DFT results

| compound | space group | method | remark | result |
|---|---|---|---|---|
| IrPd7 | Fm-3m | SevenNet-l3i5 (machine-learned potential) | without LO-TO splitting | highest phonon wavenumber at q = 0 (without LO–TO splitting) 205 cm-1 |
| CoRuTa | P6_3/mmc | r2SCAN+rVV10 | - | calculated bandgap energy 0.0 eV |